Calculations on an O atom (bonded to 4 Zn; 2.79 Å from the defect) at an O vacancy holding one H (charge +1; as H on metal; the missing O was bonded to 1 In and 3 Zn; nearest metals Zn at 1.8 Å, In at 2.1 Å, Zn at 2.5 Å, Zn at 2.6 Å and Zn at 2.9 Å) in amorphous In-Zn-O with In:Zn = 1:3 with r2SCAN meta-GGA (remark: such values missed their lab check; a learned potential made the glass) yield a quadrupole coupling C_Q of ¹⁷O of 2.93 MHz and a field-gradient asymmetry η of 0.22.

With LAK on r²SCAN geometries, we obtain for an O atom (bonded to 2 Ga and 1 Zn; 3.68 Å from the defect) at interstitial H (charge -1; as H on metal; nearest metals Zn at 1.6 Å, Ga at 1.9 Å, Ga at 2.9 Å, Ga at 2.9 Å and Ga at 3.0 Å) in amorphous Ga-Zn-O with Ga:Zn = 2:1 (remark: such values missed their lab check; a learned potential made the glass; usually not the lowest form at this charge) a quadrupole coupling C_Q of ¹⁷O of 4.58 MHz.